Calculated properties

When AlN(0001), with OH on three in four of the top Al atoms and H2O on the rest, after adsorbing 1.0 HF per nm² (1.00 nm² cell) is calculated with HSE06//r2SCAN+rVV10 (remark: a rebuilt layer, which a real surface needn't reach; the polar slab has an unscreened field; the starting surface has a lower form), the change in the vacuum level from the unmodified surface, with potentials aligned deep in the slab is 0.69 eV. When GaN(0001), with NH2 on three in four of the top Ga atoms and NH3 on the rest, after adsorbing 3.8 HCl per nm² (1.05 nm² cell) is calculated with rev-vdW-DF2//r2SCAN+rVV10 (remark: a rebuilt layer, which a real surface needn't reach; the polar slab has an unscreened field), the change in the vacuum level from the unmodified surface, with potentials aligned deep in the slab is 1.29 eV.